First-principles data

compound  method  E − E_initial [eV]
Si: the Si(001) surface with 1 Al, 2 O and 1 H added, structure ee5fcd  Ours   (PBEsol)  -1.15
HfO2: the (−111) surface of monoclinic HfO2 with 3 F and 3 H added, structure 646a58  Ours   (PBEsol)  -1.01